bare anatase TiO2(001) after fluorine-for-oxygen substitution (10.9 O nm⁻² replaced, F:O exchange ratio 2:1), 1.28 nm² surface cell | r²SCAN+rVV10 (remark: a rebuilt layer, which a real surface needn't reach; the starting surface has a lower form) | highest occupied level of the slab's upper half (relative to vacuum) -9.49 eV | lowest unoccupied level of the slab's upper half (relative to vacuum) -6.72 eV